Calculated properties

We ran DFT-r2SCAN on Ga1 N1 Sr1 (P4/nmm, no. 129) (species: N2) and found that its energy to give off N2 is 1.91 eV per molecule and its mass that the first step gives off as N2 is 3.3 %.
We ran DFT-r2SCAN on ZnIn2GeN4 (Pmn21) (species: N2, start: crystal) (remark: the crystal is unstable) and found that its energy to give off N2 is 0.23 eV per molecule.